Computed values

AM05 predicts that ordered Cd₀.₅Zn₀.₅Te (P4̄m2) has a me* of 0.07 m_0.
GGA-PBEsol gives RuAuF₆ (R3̄m) (remark: doubtful) a me* of 1.72 m_0.